First-principles data

compound  symmetry  system  method  result
HgPtSe3  P-31c  -  r²SCAN+rVV10  formation energy from the elements -0.31 eV atom⁻¹
F3 Na4 O2 Sc1  R-3m  -  diffusion Monte Carlo on cohesion (with LDA's fixed nodes)  cohesive energy E_coh from diffusion quantum Monte Carlo 4.66 eV atom⁻¹
CsLaTa2O7  P4/mmm  -  r²SCAN+rVV10  atomic volume 15.5 A^3/atom
Cu4 Ni1 S7 Si2  P1  -  r²SCAN  formation energy from the elements -0.55 eV atom⁻¹
Y2Co9Ni8  R-3m  double counting: fixed, kelvin: 600  PBEsol+DMFT at 600 K with a fixed double counting, paramagnetic  theoretical paramagnetic-phase band gap from dynamical mean-field theory 0.0 eV; DMFT mass enhancement 2.1; electronic specific heat coefficient γ per formula unit from dynamical mean-field theory 304.0 mJ/(mol K²); largest long-time local moment (z component, paramagnetic DMFT) 0.8 μB; largest equal-time local moment along one axis in DMFT 1.60 μB
NaCrTi2O6  C2/m  -  r²SCAN+rVV10  density 3.57 g/cc; formation energy with respect to competing phases 71 meV/atom; energy of cohesion 6.08 eV atom⁻¹
Co5 Li1  C2/m  -  r²SCAN  formation energy from the elements 0.06 eV atom⁻¹
Cr2 Mn2 Ni1 O8  Imm2  -  r²SCAN  atomic volume 10.6 A^3/atom